Relaxed structures from a DFT study of these cases:
- H2 adsorbed on Cu2O(100) with 5.6 bridging OH per nm² (a model of copper's native oxide), carrying the product of Ru(chd)(CO)3 → Ru(chd)(CO)2* + CO
- the reaction Ru(chd)(CO)2* + H2 → Ru(chd)(CO)2(H2) (which leaves the surface) on Cu2O(100) with 5.6 bridging OH per nm² (a model of copper's native oxide), carrying the product of Ru(chd)(CO)3 → Ru(chd)(CO)2* + CO
- the reaction Ru(chd)(CO)2* + H2 → RuH(CO)2(chd·H)* (and then RuC8H10O2 leaves to the gas) on Cu2O(100) with 5.6 bridging OH per nm² (a model of copper's native oxide), carrying the product of Ru(chd)(CO)3 → Ru(chd)(CO)2* + CO
- the reaction Ru(chd)(CO)2* + H2 → Ru(chd)(CO)(H2)* + CO (with the co-reactant's H-H bond parted) on Cu2O(100) with 5.6 bridging OH per nm² (a model of copper's native oxide), carrying the product of Ru(chd)(CO)3 → Ru(chd)(CO)2* + CO

They can include metastable forms and reference structures, such as a clean host or a free molecule. Learned potentials proposed many of the starting structures, and made any amorphous part.

A slab (C7Cu64H26O41Ru), relaxed in r2SCAN+rVV10 with the first 56 atoms held:
139
Lattice="11.9648 0 0 0 11.9648 0 0 0 30" pbc="T T F"
H 2.984 0.804 6.008
H 8.967 0.816 6.012
H 5.975 3.802 6.002
H 11.955 3.81 6.005
H 2.991 6.791 6.003
H 8.97 6.787 6
H -0.001 9.783 6.015
H 5.982 9.79 6.003
O 5.976 2.989 6.521
O 11.957 2.994 6.521
O 2.989 5.976 6.522
O 8.971 5.975 6.521
O 5.98 8.975 6.521
O 11.962 8.967 6.53
O 2.984 11.954 6.526
O 8.966 11.963 6.525
Cu 1.565 0.014 7.71
Cu 4.402 0.014 7.711
Cu 7.549 0.019 7.712
Cu 10.384 0.017 7.71
Cu 1.411 3.013 7.706
Cu 4.558 3.011 7.706
Cu 7.394 3.013 7.707
Cu 10.54 3.014 7.707
Cu 1.57 6.001 7.706
Cu 4.406 5.999 7.708
Cu 7.552 5.999 7.706
Cu 10.388 6.001 7.708
Cu 1.416 8.988 7.714
Cu 4.563 8.997 7.706
Cu 7.397 8.995 7.708
Cu 10.542 8.988 7.713
O 5.975 0.001 8.656
O 2.984 2.988 8.651
O 8.967 2.99 8.653
O 5.98 5.982 8.652
O 11.962 5.983 8.652
O 2.992 8.972 8.655
O 8.968 8.971 8.656
O 11.957 11.963 8.655
Cu 2.983 1.487 9.714
Cu 5.978 1.505 9.71
Cu 8.969 1.488 9.714
Cu 11.958 1.503 9.708
Cu 2.985 4.491 9.708
Cu 5.98 4.481 9.716
Cu 8.97 4.493 9.71
Cu 11.96 4.482 9.714
Cu 2.989 7.469 9.715
Cu 5.978 7.486 9.708
Cu 8.969 7.469 9.718
Cu 11.961 7.485 9.71
Cu 2.986 10.476 9.71
Cu 5.977 10.464 9.718
Cu 8.969 10.476 9.71
Cu 11.958 10.46 9.715
O 5.982 2.991 10.793
O 11.914 2.989 10.787
O 3.021 5.979 10.794
O 8.971 5.978 10.789
O 0.014 8.969 10.793
O 5.996 8.97 10.785
O 2.984 11.96 10.797
O 8.961 11.962 10.788
Cu 7.455 0.016 11.833
Cu 1.46 2.992 11.83
Cu 4.467 2.995 11.835
Cu 10.484 11.936 11.806
Cu 1.477 0 11.857
Cu 4.486 0.022 11.867
Cu 7.462 2.99 11.885
Cu 10.453 2.952 11.909
Cu 7.503 5.944 11.893
Cu 1.521 5.962 11.858
Cu 4.516 5.963 11.875
Cu 10.467 5.96 11.858
Cu 7.49 8.942 11.852
Cu 1.522 8.959 11.851
Cu 4.518 8.973 11.87
Cu 10.488 8.951 11.873
O 11.935 0.002 12.926
O 5.99 0.079 12.931
O 2.96 3.006 12.888
O 0.011 5.94 12.909
O 8.979 8.922 12.923
O 3.02 8.962 12.928
O 8.95 2.969 12.952
O 6.01 5.93 12.961
Cu 8.946 10.561 13.747
Cu 2.936 1.428 13.839
Cu 0.14 1.584 13.847
Cu 2.964 4.581 13.846
Cu 0.098 7.515 13.846
Cu 0.117 10.356 13.814
Cu 6.093 10.421 13.796
Cu 5.757 1.646 13.884
Cu 0.065 4.375 13.875
Cu 5.758 4.388 13.929
Cu 9.062 4.557 13.881
Cu 3.033 7.389 13.88
Cu 9.063 7.378 13.903
Cu 6.036 7.523 13.871
Cu 2.954 10.545 13.857
Cu 8.299 2.17 14.533
O 9.069 0.141 14.758
H 10.008 0.377 14.772
O 2.843 0.007 15.021
O 0.198 8.942 15.014
O 6.163 8.992 14.98
O 0.133 2.967 15.081
O 5.375 3.012 15.104
O 2.961 5.977 15.073
O 9.098 5.966 15.082
H 1.07 8.937 15.431
H 0.99 2.988 15.527
H 3.616 0.015 15.602
H 3.782 5.92 15.579
H 9.932 5.956 15.568
H 5.406 9.057 15.575
H 6.07 2.963 15.778
H 9.99 9.973 16.01
H 11.467 11.749 15.959
H 8.044 2.345 16.078
C 6.414 0.117 16.474
O 5.329 11.669 16.563
Ru 8.134 0.705 16.713
C 10.117 10.392 17.014
C 11.054 11.611 16.967
H 10.915 1.846 17.221
C 10.403 0.916 17.448
H 10.565 9.582 17.6
H 8.038 9.924 17.56
C 8.772 10.724 17.595
H 11.94 11.442 17.592
H 7.348 1.663 17.692
C 9.47 0.903 18.473
C 8.605 11.719 18.579
H 9.287 1.773 19.089
H 7.828 11.681 19.33

A slab (C8Cu64H24O42Ru), relaxed in r2SCAN+rVV10 with the first 56 atoms held:
139
Lattice="11.9648 0 0 0 11.9648 0 0 0 30" pbc="T T F"
H 2.984 0.804 6.008
H 8.967 0.816 6.012
H 5.975 3.802 6.002
H 11.955 3.81 6.005
H 2.991 6.791 6.003
H 8.97 6.787 6
H -0.001 9.783 6.015
H 5.982 9.79 6.003
O 5.976 2.989 6.521
O 11.957 2.994 6.521
O 2.989 5.976 6.522
O 8.971 5.975 6.521
O 5.98 8.975 6.521
O 11.962 8.967 6.53
O 2.984 11.954 6.526
O 8.966 11.963 6.525
Cu 1.565 0.014 7.71
Cu 4.402 0.014 7.711
Cu 7.549 0.019 7.712
Cu 10.384 0.017 7.71
Cu 1.411 3.013 7.706
Cu 4.558 3.011 7.706
Cu 7.394 3.013 7.707
Cu 10.54 3.014 7.707
Cu 1.57 6.001 7.706
Cu 4.406 5.999 7.708
Cu 7.552 5.999 7.706
Cu 10.388 6.001 7.708
Cu 1.416 8.988 7.714
Cu 4.563 8.997 7.706
Cu 7.397 8.995 7.708
Cu 10.542 8.988 7.713
O 5.975 0.001 8.656
O 2.984 2.988 8.651
O 8.967 2.99 8.653
O 5.98 5.982 8.652
O 11.962 5.983 8.652
O 2.992 8.972 8.655
O 8.968 8.971 8.656
O 11.957 11.963 8.655
Cu 2.983 1.487 9.714
Cu 5.978 1.505 9.71
Cu 8.969 1.488 9.714
Cu 11.958 1.503 9.708
Cu 2.985 4.491 9.708
Cu 5.98 4.481 9.716
Cu 8.97 4.493 9.71
Cu 11.96 4.482 9.714
Cu 2.989 7.469 9.715
Cu 5.978 7.486 9.708
Cu 8.969 7.469 9.718
Cu 11.961 7.485 9.71
Cu 2.986 10.476 9.71
Cu 5.977 10.464 9.718
Cu 8.969 10.476 9.71
Cu 11.958 10.46 9.715
O 5.968 2.99 10.79
O 11.927 2.988 10.791
O 2.968 5.977 10.788
O 8.983 5.977 10.791
O 0.028 8.97 10.791
O 5.987 8.974 10.786
O 3.01 11.962 10.796
O 8.959 11.961 10.79
Cu 4.469 5.997 11.849
Cu 7.486 8.945 11.846
Cu 10.46 11.95 11.847
Cu 4.499 0.014 11.885
Cu 7.497 0.018 11.903
Cu 1.461 2.983 11.856
Cu 4.467 2.99 11.852
Cu 7.444 3.005 11.883
Cu 10.441 2.999 11.878
Cu 1.486 5.951 11.876
Cu 7.488 5.984 11.855
Cu 10.462 5.955 11.881
Cu 10.503 8.93 11.862
Cu 1.53 8.963 11.856
Cu 4.511 8.98 11.874
Cu 1.504 11.96 11.853
O 2.966 2.99 12.912
O 8.941 3.009 12.948
O 11.956 5.926 12.948
O 5.979 6.024 12.897
O 8.99 8.898 12.901
O 3.02 8.967 12.939
O 11.959 11.946 12.91
O 5.998 0.053 12.96
Cu 9.034 1.412 13.841
Cu 0.107 10.364 13.84
Cu 9.039 10.488 13.808
Cu 2.935 1.423 13.869
Cu 0.012 1.546 13.875
Cu 5.913 1.625 13.909
Cu 11.961 4.36 13.904
Cu 5.874 4.466 13.855
Cu 2.987 4.559 13.868
Cu 8.935 4.565 13.92
Cu 3.014 7.388 13.878
Cu 8.968 7.363 13.905
Cu 0.099 7.505 13.871
Cu 6.025 7.577 13.87
Cu 6.047 10.436 13.886
Cu 2.961 10.547 13.872
O 2.823 0.003 15.035
O 5.699 3.068 15.038
O 0.174 8.942 15.024
O 6.017 8.999 15.043
O 9.232 11.914 15.003
O 11.923 2.94 15.088
O 2.957 5.972 15.063
O 8.873 5.974 15.11
H 10.159 11.926 15.284
H 1.025 8.947 15.48
H 0.765 2.936 15.618
H 3.761 5.955 15.599
H 6.825 9.018 15.572
H 3.57 0.007 15.652
H 6.39 3.13 15.709
H 9.642 5.951 15.692
H 9.851 9.314 16.14
H 11.416 10.927 16.605
C 6.295 0.044 16.743
O 5.137 11.933 16.8
Ru 8.15 0.156 17
C 8.068 2.028 17.05
O 7.971 3.178 17.162
C 9.82 9.573 17.205
H 7.646 9.229 17.367
C 10.824 10.699 17.501
C 8.415 9.967 17.588
H 10.108 8.655 17.731
C 10.138 11.951 18.004
H 10.762 0.873 18.062
H 11.563 10.371 18.242
C 8.147 10.798 18.711
C 9.065 11.864 18.933
H 7.251 10.702 19.311
H 8.886 0.636 19.706

A slab (C7Cu64H26O41Ru), relaxed in r2SCAN+rVV10 with the first 56 atoms held:
139
Lattice="11.9648 0 0 0 11.9648 0 0 0 30" pbc="T T F"
H 2.984 0.804 6.008
H 8.967 0.816 6.012
H 5.975 3.802 6.002
H 11.955 3.81 6.005
H 2.991 6.791 6.003
H 8.97 6.787 6
H -0.001 9.783 6.015
H 5.982 9.79 6.003
O 5.976 2.989 6.521
O 11.957 2.994 6.521
O 2.989 5.976 6.522
O 8.971 5.975 6.521
O 5.98 8.975 6.521
O 11.962 8.967 6.53
O 2.984 11.954 6.526
O 8.966 11.963 6.525
Cu 1.565 0.014 7.71
Cu 4.402 0.014 7.711
Cu 7.549 0.019 7.712
Cu 10.384 0.017 7.71
Cu 1.411 3.013 7.706
Cu 4.558 3.011 7.706
Cu 7.394 3.013 7.707
Cu 10.54 3.014 7.707
Cu 1.57 6.001 7.706
Cu 4.406 5.999 7.708
Cu 7.552 5.999 7.706
Cu 10.388 6.001 7.708
Cu 1.416 8.988 7.714
Cu 4.563 8.997 7.706
Cu 7.397 8.995 7.708
Cu 10.542 8.988 7.713
O 5.975 0.001 8.656
O 2.984 2.988 8.651
O 8.967 2.99 8.653
O 5.98 5.982 8.652
O 11.962 5.983 8.652
O 2.992 8.972 8.655
O 8.968 8.971 8.656
O 11.957 11.963 8.655
Cu 2.983 1.487 9.714
Cu 5.978 1.505 9.71
Cu 8.969 1.488 9.714
Cu 11.958 1.503 9.708
Cu 2.985 4.491 9.708
Cu 5.98 4.481 9.716
Cu 8.97 4.493 9.71
Cu 11.96 4.482 9.714
Cu 2.989 7.469 9.715
Cu 5.978 7.486 9.708
Cu 8.969 7.469 9.718
Cu 11.961 7.485 9.71
Cu 2.986 10.476 9.71
Cu 5.977 10.464 9.718
Cu 8.969 10.476 9.71
Cu 11.958 10.46 9.715
O 5.983 2.99 10.79
O 11.933 2.989 10.789
O 2.997 5.978 10.79
O 8.974 5.976 10.79
O 0.021 8.971 10.794
O 5.964 8.972 10.785
O 2.986 11.961 10.795
O 8.989 11.962 10.79
Cu 1.474 2.986 11.84
Cu 4.478 2.985 11.846
Cu 7.468 8.929 11.834
Cu 7.519 0.012 11.889
Cu 10.472 0 11.872
Cu 7.461 2.986 11.885
Cu 10.452 2.983 11.88
Cu 1.508 5.978 11.867
Cu 4.492 5.98 11.861
Cu 7.493 5.964 11.878
Cu 10.466 5.967 11.865
Cu 10.486 8.927 11.855
Cu 1.512 8.969 11.873
Cu 4.492 8.979 11.883
Cu 1.497 11.963 11.875
Cu 4.494 11.961 11.852
O -0.001 0 12.948
O 6.001 0.021 12.911
O 2.973 2.986 12.902
O 8.958 2.978 12.946
O 0.005 5.984 12.925
O 5.99 5.985 12.932
O 8.967 8.871 12.887
O 3.002 8.972 12.957
Cu 5.839 1.61 13.83
Cu 3.007 4.567 13.846
Cu 6.122 10.396 13.822
Cu 9.038 10.457 13.801
Cu 3.003 1.414 13.863
Cu 0.111 1.591 13.866
Cu 0.099 4.416 13.874
Cu 5.878 4.425 13.889
Cu 9.034 4.543 13.901
Cu 9.025 7.336 13.89
Cu 3.046 7.396 13.897
Cu 6.06 7.546 13.889
Cu 0.059 7.55 13.878
Cu 0.09 10.372 13.862
Cu 2.999 10.547 13.899
Cu 9.022 1.45 14.001
O 5.662 3.01 15.036
O 6.252 8.989 15.018
O 9.35 11.836 15.017
O 2.958 0.009 15.065
O 0.197 3.004 15.065
O 9.048 5.944 15.102
O 3.021 5.965 15.067
O 0.096 8.967 15.069
H 10.301 11.82 15.201
H 1.075 3.007 15.47
H 0.938 8.959 15.542
H 3.76 0.018 15.608
H 8.216 2.127 15.558
H 6.415 2.916 15.642
H 3.852 5.918 15.557
H 9.879 5.948 15.591
H 5.541 9.06 15.665
H 11.699 0.235 16.294
C 6.602 0.213 16.521
O 5.53 11.727 16.591
Ru 8.281 0.93 16.717
H 10.447 10.273 16.745
H 10.869 2.434 17.08
C 11.253 0.265 17.3
H 7.434 2.107 17.35
C 10.436 1.52 17.471
C 10.461 10.943 17.611
H 0.162 0.343 17.958
C 9.051 11.229 18.056
H 8.409 10.361 18.171
H 10.965 10.374 18.401
C 9.459 1.612 18.456
C 8.719 0.42 18.781
H 9.164 2.563 18.878
H 7.894 0.458 19.48

A slab (C8Cu64H26O42Ru), relaxed in r2SCAN+rVV10 with the first 56 atoms held:
141
Lattice="11.9648 0 0 0 11.9648 0 0 0 30" pbc="T T F"
H 2.984 0.804 6.008
H 8.967 0.816 6.012
H 5.975 3.802 6.002
H 11.955 3.81 6.005
H 2.991 6.791 6.003
H 8.97 6.787 6
H -0.001 9.783 6.015
H 5.982 9.79 6.003
O 5.976 2.989 6.521
O 11.957 2.994 6.521
O 2.989 5.976 6.522
O 8.971 5.975 6.521
O 5.98 8.975 6.521
O 11.962 8.967 6.53
O 2.984 11.954 6.526
O 8.966 11.963 6.525
Cu 1.565 0.014 7.71
Cu 4.402 0.014 7.711
Cu 7.549 0.019 7.712
Cu 10.384 0.017 7.71
Cu 1.411 3.013 7.706
Cu 4.558 3.011 7.706
Cu 7.394 3.013 7.707
Cu 10.54 3.014 7.707
Cu 1.57 6.001 7.706
Cu 4.406 5.999 7.708
Cu 7.552 5.999 7.706
Cu 10.388 6.001 7.708
Cu 1.416 8.988 7.714
Cu 4.563 8.997 7.706
Cu 7.397 8.995 7.708
Cu 10.542 8.988 7.713
O 5.975 0.001 8.656
O 2.984 2.988 8.651
O 8.967 2.99 8.653
O 5.98 5.982 8.652
O 11.962 5.983 8.652
O 2.992 8.972 8.655
O 8.968 8.971 8.656
O 11.957 11.963 8.655
Cu 2.983 1.487 9.714
Cu 5.978 1.505 9.71
Cu 8.969 1.488 9.714
Cu 11.958 1.503 9.708
Cu 2.985 4.491 9.708
Cu 5.98 4.481 9.716
Cu 8.97 4.493 9.71
Cu 11.96 4.482 9.714
Cu 2.989 7.469 9.715
Cu 5.978 7.486 9.708
Cu 8.969 7.469 9.718
Cu 11.961 7.485 9.71
Cu 2.986 10.476 9.71
Cu 5.977 10.464 9.718
Cu 8.969 10.476 9.71
Cu 11.958 10.46 9.715
O 5.97 2.99 10.789
O 11.934 2.989 10.789
O 2.968 5.977 10.79
O 8.98 5.978 10.791
O 0.002 8.97 10.793
O 5.992 8.974 10.787
O 3.025 11.961 10.797
O 8.962 11.962 10.789
Cu 4.472 5.991 11.847
Cu 1.509 8.958 11.848
Cu 1.513 11.963 11.846
Cu 10.466 11.955 11.842
Cu 4.516 0.012 11.886
Cu 7.506 0.014 11.91
Cu 1.47 2.985 11.851
Cu 4.472 2.99 11.853
Cu 7.445 3.009 11.88
Cu 10.448 3.011 11.873
Cu 1.483 5.952 11.876
Cu 7.487 5.988 11.859
Cu 10.455 5.959 11.886
Cu 7.473 8.95 11.869
Cu 10.48 8.932 11.871
Cu 4.504 8.976 11.861
O 2.972 2.993 12.91
O 8.946 3.031 12.937
O 11.952 5.929 12.948
O 5.979 6.018 12.901
O 8.974 8.908 12.924
O 3.006 8.956 12.921
O 0.002 11.954 12.901
O 6.012 0.041 12.971
Cu 2.934 1.409 13.842
Cu 9.06 1.444 13.837
Cu 0.11 10.371 13.83
Cu 9.059 10.507 13.812
Cu 0.047 1.553 13.87
Cu 5.905 1.618 13.912
Cu 0.033 4.366 13.908
Cu 5.863 4.459 13.859
Cu 2.98 4.573 13.853
Cu 8.905 4.574 13.924
Cu 3.025 7.388 13.882
Cu 8.931 7.37 13.921
Cu 0.102 7.508 13.869
Cu 5.943 7.569 13.881
Cu 6.007 10.418 13.892
Cu 2.96 10.532 13.862
O 5.666 3.061 15.041
O 0.186 8.95 15.015
O 9.266 11.948 14.986
O 2.818 11.957 15.018
O 0.025 2.944 15.087
O 2.966 5.973 15.07
O 8.801 5.976 15.114
O 5.977 8.985 15.064
H 10.19 11.957 15.278
H 1.04 8.957 15.466
H 3.565 0.012 15.635
H 0.845 2.938 15.598
H 3.777 5.926 15.592
H 5.157 9.029 15.572
H 6.35 3.119 15.72
H 9.541 5.952 15.733
H 9.843 9.408 15.991
H 3.142 2.905 16.412
H 11.415 10.96 16.636
C 6.289 0.063 16.666
O 5.135 11.877 16.733
Ru 8.133 0.193 16.952
H 2.715 2.909 17.024
H 7.591 9.294 17.046
C 8.066 2.064 17.051
C 9.774 9.596 17.07
O 7.968 3.212 17.183
C 8.357 9.966 17.422
H 10.033 8.637 17.537
C 10.774 10.687 17.484
C 10.071 11.913 18.024
H 10.696 0.825 18.166
H 11.469 10.304 18.243
C 8.05 10.725 18.578
C 8.957 11.776 18.902
H 7.12 10.614 19.123
H 8.75 0.498 19.713

A slab (C8Cu64H26O42Ru), relaxed in r2SCAN+rVV10 with the first 56 atoms held:
141
Lattice="11.9648 0 0 0 11.9648 0 0 0 30" pbc="T T F"
H 2.984 0.804 6.008
H 8.967 0.816 6.012
H 5.975 3.802 6.002
H 11.955 3.81 6.005
H 2.991 6.791 6.003
H 8.97 6.787 6
H -0.001 9.783 6.015
H 5.982 9.79 6.003
O 5.976 2.989 6.521
O 11.957 2.994 6.521
O 2.989 5.976 6.522
O 8.971 5.975 6.521
O 5.98 8.975 6.521
O 11.962 8.967 6.53
O 2.984 11.954 6.526
O 8.966 11.963 6.525
Cu 1.565 0.014 7.71
Cu 4.402 0.014 7.711
Cu 7.549 0.019 7.712
Cu 10.384 0.017 7.71
Cu 1.411 3.013 7.706
Cu 4.558 3.011 7.706
Cu 7.394 3.013 7.707
Cu 10.54 3.014 7.707
Cu 1.57 6.001 7.706
Cu 4.406 5.999 7.708
Cu 7.552 5.999 7.706
Cu 10.388 6.001 7.708
Cu 1.416 8.988 7.714
Cu 4.563 8.997 7.706
Cu 7.397 8.995 7.708
Cu 10.542 8.988 7.713
O 5.975 0.001 8.656
O 2.984 2.988 8.651
O 8.967 2.99 8.653
O 5.98 5.982 8.652
O 11.962 5.983 8.652
O 2.992 8.972 8.655
O 8.968 8.971 8.656
O 11.957 11.963 8.655
Cu 2.983 1.487 9.714
Cu 5.978 1.505 9.71
Cu 8.969 1.488 9.714
Cu 11.958 1.503 9.708
Cu 2.985 4.491 9.708
Cu 5.98 4.481 9.716
Cu 8.97 4.493 9.71
Cu 11.96 4.482 9.714
Cu 2.989 7.469 9.715
Cu 5.978 7.486 9.708
Cu 8.969 7.469 9.718
Cu 11.961 7.485 9.71
Cu 2.986 10.476 9.71
Cu 5.977 10.464 9.718
Cu 8.969 10.476 9.71
Cu 11.958 10.46 9.715
O 5.995 2.99 10.795
O 11.948 2.988 10.784
O 2.958 5.978 10.789
O 8.954 5.978 10.791
O 0.042 8.97 10.784
O 6 8.972 10.798
O 2.936 11.961 10.793
O 8.948 11.962 10.787
Cu 4.476 2.991 11.833
Cu 7.426 11.958 11.817
Cu 1.443 0.004 11.873
Cu 1.473 2.976 11.858
Cu 7.485 3.024 11.88
Cu 10.478 3.012 11.882
Cu 1.469 5.95 11.868
Cu 4.454 6 11.854
Cu 7.451 5.998 11.851
Cu 10.434 5.956 11.876
Cu 7.504 8.94 11.867
Cu 10.524 8.928 11.859
Cu 1.52 8.978 11.878
Cu 4.498 8.977 11.864
Cu 4.432 11.962 11.859
Cu 10.411 11.958 11.897
O 2.98 2.976 12.904
O 11.934 5.92 12.932
O 5.954 6.036 12.915
O 9.029 8.903 12.912
O 5.942 11.962 12.912
O 11.912 11.962 12.948
O 8.991 3.052 12.952
O 3.011 8.99 12.954
Cu 8.742 1.478 13.841
Cu 5.783 1.598 13.822
Cu 2.953 4.556 13.849
Cu 0.047 10.362 13.846
Cu 8.878 10.509 13.78
Cu 2.941 1.417 13.881
Cu 0.015 1.561 13.907
Cu 0.03 4.369 13.908
Cu 5.844 4.459 13.85
Cu 8.752 4.593 13.913
Cu 2.986 7.401 13.884
Cu 8.807 7.393 13.922
Cu 0.066 7.49 13.867
Cu 5.905 7.589 13.898
Cu 5.823 10.383 13.854
Cu 2.979 10.557 13.921
H 7.401 11.836 14.794
O 8.366 11.945 14.88
O 5.596 3.026 14.982
O 0.072 8.927 15.016
O 2.861 0.017 15.086
O 0.002 2.965 15.106
O 2.916 5.967 15.051
O 8.446 6 15.06
O 5.891 9.008 15.088
H 0.887 8.938 15.533
H 0.819 2.961 15.622
H 3.713 5.923 15.594
H 5.082 9.003 15.613
H 3.597 0.074 15.712
H 6.286 2.983 15.658
H 9 5.941 15.847
H 10.935 11.44 15.789
H 9.507 9.666 16.098
C 10.779 11.257 16.862
Ru 8.138 0.727 17.047
C 8.174 2.605 17.017
C 6.264 0.581 17.096
C 9.768 10.118 17.063
O 5.116 0.436 17.198
O 8.254 3.754 17.156
H 10.938 1.449 17.297
H 11.767 10.98 17.251
C 10.322 0.578 17.5
H 10.216 9.304 17.646
H 7.678 9.904 17.742
C 8.513 10.598 17.748
C 9.548 0.596 18.689
C 8.572 11.53 18.818
H 9.595 1.405 19.407
H 7.866 11.537 19.639
H 7.043 2.075 19.839
H 6.987 2.271 20.555

A slab (Cu64H16O40), relaxed in r2SCAN+rVV10 with the first 56 atoms held:
120
Lattice="11.9648 0 0 0 11.9648 0 0 0 30" pbc="T T F"
H 2.984 0.804 6.008
H 8.967 0.816 6.012
H 5.975 3.802 6.002
H 11.955 3.81 6.005
H 2.991 6.791 6.003
H 8.97 6.787 6
H -0.001 9.783 6.015
H 5.982 9.79 6.003
O 5.976 2.989 6.521
O 11.957 2.994 6.521
O 2.989 5.976 6.522
O 8.971 5.975 6.521
O 5.98 8.975 6.521
O 11.962 8.967 6.53
O 2.984 11.954 6.526
O 8.966 11.963 6.525
Cu 1.565 0.014 7.71
Cu 4.402 0.014 7.711
Cu 7.549 0.019 7.712
Cu 10.384 0.017 7.71
Cu 1.411 3.013 7.706
Cu 4.558 3.011 7.706
Cu 7.394 3.013 7.707
Cu 10.54 3.014 7.707
Cu 1.57 6.001 7.706
Cu 4.406 5.999 7.708
Cu 7.552 5.999 7.706
Cu 10.388 6.001 7.708
Cu 1.416 8.988 7.714
Cu 4.563 8.997 7.706
Cu 7.397 8.995 7.708
Cu 10.542 8.988 7.713
O 5.975 0.001 8.656
O 2.984 2.988 8.651
O 8.967 2.99 8.653
O 5.98 5.982 8.652
O 11.962 5.983 8.652
O 2.992 8.972 8.655
O 8.968 8.971 8.656
O 11.957 11.963 8.655
Cu 2.983 1.487 9.714
Cu 5.978 1.505 9.71
Cu 8.969 1.488 9.714
Cu 11.958 1.503 9.708
Cu 2.985 4.491 9.708
Cu 5.98 4.481 9.716
Cu 8.97 4.493 9.71
Cu 11.96 4.482 9.714
Cu 2.989 7.469 9.715
Cu 5.978 7.486 9.708
Cu 8.969 7.469 9.718
Cu 11.961 7.485 9.71
Cu 2.986 10.476 9.71
Cu 5.977 10.464 9.718
Cu 8.969 10.476 9.71
Cu 11.958 10.46 9.715
O 0 2.99 10.786
O 5.98 2.99 10.791
O 2.991 5.977 10.789
O 8.975 5.978 10.791
O 5.978 8.971 10.791
O 11.951 8.97 10.793
O 2.987 11.962 10.791
O 8.975 11.962 10.789
Cu 1.491 2.984 11.858
Cu 4.491 2.984 11.869
Cu 7.476 2.984 11.86
Cu 10.478 2.984 11.863
Cu 1.504 5.975 11.868
Cu 4.488 5.967 11.858
Cu 7.487 5.973 11.869
Cu 10.468 5.977 11.866
Cu 1.478 8.966 11.867
Cu 4.481 8.966 11.86
Cu 7.466 8.965 11.871
Cu 10.461 8.966 11.872
Cu 1.501 11.956 11.87
Cu 4.486 11.963 11.857
Cu 7.488 11.958 11.868
Cu 10.466 11.954 11.866
O 5.985 0 12.923
O 2.988 2.982 12.925
O 8.978 2.98 12.92
O 0.005 5.975 12.928
O 5.985 5.962 12.926
O 2.981 8.963 12.928
O 8.962 8.964 12.937
O 0.002 11.952 12.931
Cu 3.008 1.405 13.865
Cu 8.994 1.414 13.874
Cu 0.023 1.561 13.874
Cu 6.008 1.568 13.876
Cu 0.023 4.402 13.873
Cu 6.008 4.392 13.877
Cu 8.998 4.547 13.874
Cu 3.008 4.558 13.865
Cu 3.031 7.391 13.88
Cu 8.98 7.39 13.881
Cu 0.009 7.546 13.876
Cu 5.98 7.537 13.869
Cu 0.008 10.38 13.877
Cu 5.981 10.39 13.868
Cu 3.03 10.534 13.879
Cu 8.977 10.537 13.881
O 6.025 8.964 15.041
O 0.002 2.982 15.056
O 5.976 2.98 15.069
O 3.018 5.97 15.063
O 8.953 5.964 15.054
O 11.944 8.963 15.063
O 3.017 11.957 15.062
O 8.947 11.963 15.055
H 3.845 0.023 15.557
H 0.812 2.982 15.582
H 6.787 2.979 15.594
H 3.847 5.938 15.558
H 9.748 5.973 15.6
H 0.786 8.963 15.592
H 5.233 8.964 15.592
H 9.742 11.953 15.602
